Within DD-PBE0 on HSE06 geometries, a nitrogen-on-oxygen substitution complexed with a vacant oxygen site in MgO (charge +2, spin 1/2, about C2 symmetry, nucleus: Mg with 5 O at 2.08 to 2.13 Å and 1 N at 2.22 Å, 2.22 Å from the atom with the most spin, mean of 2 alike) (remark: the sign means little, as η is near 1) is found to have a CQ(²⁵Mg) of 1.35 MHz.